PET-OMAD-S (machine-learned potential) predicts that CaVCrB6 (space group Imm2) (+1.6% biaxial strain in the (001) plane) has an energy relative to the unstrained structure of 5.693 meV/atom and a direction-averaged in-plane stress σ$_{ip}$ (positive for tension) of 6.014 GPa. r²SCAN gives RbCdSbCl$_6$ (space group P312) (biaxially strained by -1.2% in the (0001) plane) an energy relative to the unstrained structure of 0.873 meV/atom and a direction-averaged in-plane stress σ$_{ip}$ (positive for tension) of -0.334 GPa. PET-OMat-S (machine-learned potential) gives a freestanding sheet of SnS$_2$ (in-plane strain: +1%, biaxial) an energy relative to the unstrained structure of 2.057 meV/atom and an average in-plane stress σ$_{2D}$ (+ tensile, − compressive) of 0.815 N/m. SevenNet-0 (machine-learned potential) predicts that BaMgAu (space group P$\bar{6}$2m) ([11$\bar{2}$0] axis strained uniaxially by +1.5%) has an energy relative to the unstrained structure of 0.242 meV/atom and a stress along the uniaxial loading direction (positive for tension) of 0.158 GPa. r²SCAN gives TaNbO$_5$ (space group Cm) ([001], [010] shear strain component = +4.5%) (remark: doubtful: it relaxed to a cell whose proportions differ from the given one's by over 8%) an energy relative to the unstrained structure of 2.351 meV/atom and a σ$_{shear}$ of 0.949 GPa. r²SCAN predicts that CoCu6Al7 (space group P2/m) (-0.75% biaxial strain in the (001) plane) has an energy relative to the unstrained structure of 0.704 meV/atom and a direction-averaged in-plane stress σ$_{ip}$ (positive for tension) of -1.371 GPa. SevenNet-l3i5 (machine-learned potential) gives Bi2TeO6 (space group Aea2) (+1.5% biaxial strain in the (001) plane, other dimensions held) an energy relative to the unstrained structure of 4.535 meV/atom and a direction-averaged in-plane stress σ$_{ip}$ (positive for tension) of 3.313 GPa. PET-OMAD-S (machine-learned potential) predicts that LaAuGa$_6$ (space group P4/mmm) (biaxially strained by -3% in the (001) plane) has an energy relative to the unstrained structure of 6.510 meV/atom and a direction-averaged in-plane stress σ$_{ip}$ (positive for tension) of -1.719 GPa. EAM (force field) predicts that MoCo4Pt (space group F-43m) (+3% biaxial strain in the (001) plane, other dimensions held) has an energy relative to the unstrained structure of 29.30 meV/atom and a direction-averaged in-plane stress σ$_{ip}$ (positive for tension) of 11.59 GPa. HSE06 gives Sc2VAsO8 (space group Amm2) (+2.25% biaxial strain in the (001) plane) (remark: doubtful: two programs disagree under PBEsol) an energy relative to the unstrained structure of 7.343 meV/atom. optPBE-vdW gives HfZrSe$_{10}$ (space group Amm2) (biaxially strained by -3.6% in the (001) plane) an energy relative to the unstrained structure of 27.44 meV/atom and a direction-averaged in-plane stress σ$_{ip}$ (positive for tension) of -4.686 GPa. r²SCAN gives stannite Cu$_2$ZnSiTe$_4$ (space group I$\bar{4}$2m) (uniaxially strained by +3% along [110], zero transverse strain) an energy relative to the unstrained structure of 6.897 meV/atom and a stress along the uniaxial loading direction (positive for tension) of 2.754 GPa. SevenNet-l3i5 (machine-learned potential) gives Hf$_4$MgC$_2$As (space group P$\bar{6}$m2) ([0001] axis strained uniaxially by +0.8%) an energy relative to the unstrained structure of 0.307 meV/atom and a stress along the uniaxial loading direction (positive for tension) of 0.715 GPa. PET-OMat-S+D3(BJ) (machine-learned potential) predicts that C$_{10}$F$_8$ (space group P2$_1$/c) ([010] axis strained uniaxially by +2.4%) has an energy relative to the unstrained structure of 0.062 meV/atom and a stress along the uniaxial loading direction (positive for tension) of 0.082 GPa. MACE-MPA-0 (machine-learned potential) predicts that the Cr-Fe-Pt compound CrFePt6 (space group P4/mmm, tetragonal) (+1.6% biaxial strain in the (110) plane, other dimensions held) has an energy relative to the unstrained structure of 12.10 meV/atom and a direction-averaged in-plane stress σ$_{ip}$ (positive for tension) of 7.681 GPa. PET-OMat-S (machine-learned potential) predicts that MnAgIn2Te4 (space group I-42m) (+3% biaxial strain in the (001) plane) has an energy relative to the unstrained structure of 5.194 meV/atom and a direction-averaged in-plane stress σ$_{ip}$ (positive for tension) of 0.760 GPa. optPBE-vdW gives Mg$_2$Hf$_2$Pt$_4$SbAs$_3$ (space group C2) (under biaxial strain of -2.4% in the (001) plane, other dimensions fixed) an energy relative to the unstrained structure of 19.16 meV/atom and a direction-averaged in-plane stress σ$_{ip}$ (positive for tension) of -6.694 GPa. PBEsol predicts that wurtzite CdO (space group P6$_3$mc) ([11$\bar{2}$0] axis strained uniaxially by +1%) has an energy relative to the unstrained structure of 0.208 meV/atom and a stress along the uniaxial loading direction (positive for tension) of 0.414 GPa. MS-PBEl gives Cs$_2$H$_2$Te (space group C2/c) (biaxially strained by +2% in the (010) plane) an energy relative to the unstrained structure of 0.996 meV/atom and a direction-averaged in-plane stress σ$_{ip}$ (positive for tension) of 0.228 GPa. r2SCAN+rVV10 gives litharge (PbO) ([100], [001] shear strain component = +6.75%) an energy relative to the unstrained structure of 6.029 meV/atom and a σ$_{shear}$ of 1.436 GPa. PET-OMat-S (machine-learned potential) gives Li$_2$MnSiSe$_4$ (space group I$\bar{4}$2m) (biaxially strained by +1.5% in the (001) plane) an energy relative to the unstrained structure of 2.015 meV/atom and a direction-averaged in-plane stress σ$_{ip}$ (positive for tension) of 0.907 GPa. r²SCAN predicts that Mn$_3$Ge (space group Pm$\bar{3}$m) (uniaxially strained by +3% along [001], zero transverse strain) (remark: doubtful) has an energy relative to the unstrained structure of 6.321 meV/atom and a stress along the uniaxial loading direction (positive for tension) of 5.206 GPa. r²SCAN predicts that Mg$_2$ZnSe$_2$Te (space group I$\bar{4}$m2) ([100], [001] shear strain component = +1.12%) has an energy relative to the unstrained structure of 0.255 meV/atom and a σ$_{shear}$ of 0.265 GPa. PBEsol predicts that Sr2Rh2GeSi (space group P4mm) (-1% biaxial strain in the (001) plane) (remark: doubtful) has an energy relative to the unstrained structure of 1.942 meV/atom.